Calculated properties

We ran DFT (r2SCAN) on a neutral zirconium-on-iron antisite defect (Zr_Fe) in Zr2Fe3Ge (#194) (supercell size: 36 atoms, reference: pure elements) and found that its E_form is 1.58 eV. When a neutral copper-on-nickel antisite defect (Cu_Ni) in CuCoNiS4 (#74) (supercell size: 28 atoms, reference: pure elements) is calculated with DFT (PBEsol), the E_form is 1.24 eV.